First-principles data

crystal; space group; method; length of lattice vector a [angstrom]; length of lattice vector b [angstrom]; cell length c [angstrom]; mass per unit volume [g cm⁻³]; mean NN distance [angstrom]
ordered Mg0.25Cd0.75Te; Pm, #6; DFT-PBEsol; 7.497; 4.582; 7.925; 5.318; 2.799